Simulation summary

Calculations on Nb2CoNi3 (Cmmm) with PBEsol+DMFT yield a calculated electronic band gap of 0.00 eV.